rev-vdW-DF2 run on Re on W's site in free-standing monolayer 2H-WSe2 (remark: not checked against measurements) finished: E_f(q = 0), μ_Re = μ(hcp Re), μ_W = μ(bcc W) = 1.57 eV
rev-vdW-DF2 run on Ti_ad on free-standing ML 2H-MoS₂ at 4% tensile biaxial strain (remark: not checked against measurements) finished: q = 0 formation energy w.r.t. hcp Ti = 1.51 eV
r2SCAN+rVV10 run on an adatom of Co on free-standing monolayer 2H-WS2 (remark: not checked against measurements) finished: q = 0 formation energy w.r.t. hcp Co = 2.75 eV